Calculated properties

(111) face of bare aluminum, ordered monolayer of the amine C4H11N (R-NH2 → RNH2*, R = butyl), 4.84 molecules/nm², 1 per cell
functional: BEEF-vdW on rev-vdW-DF2 geometries
remark: not checked against measurements
substrate workfunction (WF) before SAM deposition: 4.32 eV

zinc blende ZnO with Na on 4.17% of the cation sites and In on 4.17% of the cation sites, stress-free, one quasi-random Zn44Na2In2O48 cell
functional: r2SCAN+rVV10
effective CN of O: 3.9
average bond length of O: 1.974 Å

B1 MgO, vanadium dopant on a Mg site, charge state +1, 2 unpaired electrons
functional: r2SCAN
off-center displacement of V: 0.00 Å

SiH2I2(ads) → SiHI2(ads) + H(ads) on MoSi2(112) (tetragonal, Si termination, I precoverage 5.6 nm⁻²), periodic surface cell of 1.24 square nanometres
functional: harmonic transition-state theory on optB88-vdW//rev-vdW-DF2
remark: the same calculation in rev-vdW-DF2 missed its lab check on clean surfaces' barriers; the barrier may be far too high, as the path may not begin at the reactant's lowest pose; the surface itself rearranges; the layer rearranges into a higher form than its reference, and a lower one may exist; the search may have missed a lower arrangement of the layer
base-10 logarithm of the reaction probability per incident gas molecule at 300 °C, if not blocked by the layer: -12.0

low quartz (SiO2), nearest-neighbor F_O–H_i pair, spin-polarized, total moment 1 μB at charge state -1 and 0 μB at charge state -2
functional: DD-r2SCAN
remark: it has rearranged away from the named sites; one charge is never the lowest (negative U); the pair isn't bound at some charges
(1-/2-) charge transition level above the VBM: 8.20 eV
(1-/2-) charge transition level below the CBM: 2.38 eV

am-InGaZnO4, Ga atom (with a share of the trapped electrons; neighbours O at 1.85, 1.87 and 1.91 Å; nearest metal In at 2.68 Å; 3.06 Å from the defect) at an O vacancy holding one H (charge -1; as H on metal; the missing O was bonded to 1 In, 2 Ga and 1 Zn; nearest metals Zn at 1.9 Å, Ga at 1.9 Å, In at 2.5 Å, Ga at 2.9 Å and Ga at 3.1 Å)
functional: HSE06 on r2SCAN geometries
remark: such values missed their lab check; a learned potential made the glass; it may ionize in a larger cell; metals trap two of the electrons, and in HSE06 such forms are almost never as stable as charge +1; includes a lasting rearrangement of the glass; the sign means little, as η is near 1
⁷¹Ga C_Q: 16.9 MHz
asymmetry ηQ of the quadrupole coupling tensor: 0.87

beta-Ga2O3 (C2/m), Be on Ga's site next to F on O's site, charge +1, spin 1/2, on the Ga site with 4 O at a mean 1.84 Å and the O site with 3 Ga at a mean 1.91 Å, about C1 symmetry
functional: r2SCAN on HSE06 geometries
total spin population on the Be atoms: -0.01 electrons
total spin population on the F atoms: 0.01 electrons
total spin population on the Ga atoms: -0.02 electrons
total spin population on the O atoms: 1.02 electrons

β-Si3N4(0001) with 6.0 NH2/nm² and 6.0 NH/nm², band of the rock of NH2 bonded to Si (the higher in wavenumber of 2 such; 4 modes per cell) at the reacting site after the step N-MoF5* + N2H4 → N-MoF4(NHNH2)* + HF (earlier: MoF6 binds at N-H and loses F as HF; one surface proton had also moved), slab model with a cell area of 1.5 nm²
functional: r2SCAN+rVV10
remark: such values missed their lab check in r2SCAN+rVV10; the product may have lower forms
ω_harm (lowest mode of the band): 889 1/cm
highest harmonic frequency in the band: 926 1/cm
vibrational wavenumber (harmonic, probing field normal to the surface): 913 1/cm
IR frequency in the harmonic approximation, with the E-field along the surface: 904 1/cm

TiC (No. 225), O bound to the C vacancy, C vacancy creation plus O insertion beside 6 Ti, chemical potentials set by O2 gas and pure carbon
functional: PBEsol on rescaled r2SCAN geometries
remark: not checked against measurements
heat of solution without zero-point correction: -4.38 eV
ΔE_sol (with r2SCAN ZPE correction): -4.35 eV

HfO2 (polar orthorhombic, Pca2_1) co-doped with Al on 3.12% and Y on 3.12% of cation sites, with charge-compensating vacancies on 1.56% of the O sublattice, unstressed, one Hf30AlYO63 SQS, uniform polarization inversion, SA-type oxygen displacement across the cation planes, Pbcm structure on the path
functional: r2SCAN+rVV10
remark: not checked against measurements
barrier height for polarization switching: 148.0 meV per formula unit
E_reversed − E_initial (dopants fixed in place): -0.7 meV per formula unit
c-axis spontaneous polarization, half the polarization change on switching: 70.4 μC cm⁻²

2H-WSe2 (P63/mmc) with 12.5% of the W atoms replaced by V (2.0×10²¹ cm⁻³), periodically doped bulk layered solid, neutral dopants, cell held at the pristine r2SCAN+rVV10 size and shape, no spin-orbit interaction
functional: LAK on r2SCAN+rVV10 geometries
remark: not checked against measurements
mean energy of the majority-spin V d level in the valence band relative to the VBM: -0.81 eV
bottom of the majority-spin V d level in the valence band (above the valence band edge): -1.12 eV
majority-spin V d level top in the VB, measured from the VBM: -0.18 eV
filling fraction of the majority-spin V d level lying in the VB: 94 %
share on V of the majority-spin V d level in the valence band: 34 %

initially bare hexagonal La2O3(0001), after adsorbing 11.6 HCl per nm², 1.20 nm² cell
functional: r2SCAN+rVV10
remark: a rebuilt layer, which a real surface needn't reach
pre-modification mean Bader charge, lifted surface O bonded to 1 added H: -1.40 e
average Bader charge after modification on lifted surface O bonded to 1 added H: -1.30 e
⟨d(O–La)⟩ before modification (unbroken back bonds, lifted surface O bound to 1 added H): 2.535 Å
avg. O–La backbond length, post-modification (intact bonds only, raised surface O with 1 added H attached): 2.507 Å